First-principles data

Compound & Symmetry & Case & Method & Remark & Result \\
\hline
the reaction C2* → 2 C* on Ir(211) & - & - & r2SCAN+rVV10//rev-vdW-DF2 & not checked against measurements & surface reaction energy ΔE, each adsorbate in its own cell -0.02 eV \\
the gas-phase ion-pair formation e⁻ + ZrF2(NMe2)2 → ZrF(NMe2)2⁺ + F⁻ + e⁻ & - & - & PBE0-D3(BJ)//ωB97X-D3(BJ) & not checked against measurements & thermochemical threshold at 0 K 9.15 eV \\
gas-phase WO2(OH)2 fragmenting into WO(OH)2 and atomic oxygen & - & - & B2GP-PLYP-D3(BJ)//ωB97X-D3(BJ) & not checked against measurements & dissociation energy at 0 K 7.16 eV \\
interstitial H near the interface of Si3N4 on the polar faces of GaN & - & 5.4 Å into the GaN from interface 2, the N face, (000-1), of GaN against Si3N4, bonded to 1 Ga + 1 N at charge +1, bonded to 3 Ga at charge -1 & r²SCAN & one site in one model; a metastable level in HSE06; the H stays a proton, with its electrons on the stack's own atoms; the same calculation in HSE06 missed its lab check & trap energy E_T − E_V for the 0/-1 transition, with respect to the GaN valence band 1.48 eV \\
4H-SiC (P63mc) with P on 0.781% of the C sites (3.8×10²⁰ cm⁻³) & - & periodic array of neutral dopants, site beside 4 Si (quasi-cubic), at the undoped r2SCAN lattice, site symmetry 3m, no spin-orbit coupling & LAK on r2SCAN geometries & not checked against measurements; another form is close in energy, and other methods may prefer it & ε_F − ε_c for rigid undoped-host bands at matched electron concentration 0.207 eV; density of states at E_F with the host bands unperturbed and E_F shifted to give the same electron concentration 4e+21 per eV per cm³ \\
In3AlAs4 & P-43m & interstitial P, an ordered alloy & G0W0@r2SCAN + r2SCAN+rVV10 relaxation energies & a lower state may be missing; spin-orbit coupling matters here, and is left out; not converged with the cell's size; not checked against measurements & (0/1+) CTL above the VBM 0.87 eV \\
bare Si(100), with buckled dimers (p(2×2)) & - & S atom (bonded to 4 F, and to 2 Si of the surface) of intact adsorbed SF4, coverage 0.85 per nm² & HSE06 ΔSCF on r2SCAN+rVV10 geometries & not checked against measurements; at best metastable, as a reacted form is lower; less sure, as electrons probably drifted into a level that the hole pulls down & S 2p3/2 BE shift from S with 4 bonded F neighbors in SF4 vapor -5.29 eV \\
elementary step RhF2* + * → RhF* + F* on Rh(111) & - & - & rev-vdW-DF2 & this method puts whole depositions too far uphill & surface reaction energy ΔE, each adsorbate in its own cell 0.21 eV \\
barium-doped ZrO2 in the polar Pca2_1 phase, Ba on 6.25% of cation sites with compensating V_O on 3.12% of O sites & - & (111) growth plane, +2% biaxial strain, disorder represented by a single quasi-random Zr30Ba2O62 supercell & r2SCAN+rVV10 & not checked against measurements; the polar phase is strongly distorted & mean static relative permittivity at constant strain 37.5; ε_⊥ (static, normal to the film plane, fixed strain) 38.0; direction-averaged optical permittivity 4.96; static dielectric constant along the long a axis at fixed strain 24.2; κ along b (static, fixed strain) 32.6; static dielectric constant along the polar c axis at fixed strain 55.8 \\
amorphous multicomponent oxide with In, Ga and Zn cations in a mole ratio of 10:1:1 & - & In atom (with a share of the trapped electrons; neighbours O at 2.12, 2.16, 2.16 and 2.16 Å; nearest metal Ga at 2.81 Å; 5.45 Å from the defect) at interstitial H (charge -1; as a hydroxyl; nearest metals In at 2.6 Å, Ga at 2.7 Å, In at 2.7 Å, In at 2.7 Å and In at 2.8 Å) & LAK ΔSCF on r2SCAN geometries & not checked against measurements; a learned potential made the glass; it may ionize in a larger cell; metals trap two of the electrons, and in HSE06 such forms are almost never as stable as charge +1; without the cell's charged background, about 0.2 eV higher per unit of positive charge & E_B(In 3d) − ⟨E_B(In 3d, defect-free film)⟩ -0.33 eV \\
amorphous InGaZnO4 generated with a cooling rate of 270 K/ps & - & Zn atom (bonded to 4 O; 3.28 Å from the defect) at an O vacancy (charge +2; the missing O was bonded to 3 In and 1 Zn; nearest metals In at 1.8 Å, Zn at 2.2 Å, In at 2.4 Å, In at 2.6 Å and Zn at 3.3 Å) & r²SCAN & such values missed their lab check; a learned potential made the glass; includes a lasting rearrangement of the glass & nuclear quadrupole coupling constant C_Q of ⁶⁷Zn 16.2 MHz; asymmetry parameter η of the electric field gradient tensor 0.30 \\
InP & F-43m & in biaxial tension in (100), equal strains in the plane, free along its normal & r²SCAN & - & relative volume change at 23% biaxial strain 1.1 %; relative volume change at 24% biaxial strain -17.9 % \\